When KNbO6U (Pnma, #62) is calculated with r2SCAN, the electron mass (along b) is 7.4 m_e.